TiTeS (P-3m1)
functional: r²SCAN+rVV10
formation energy: -1.18 eV/atom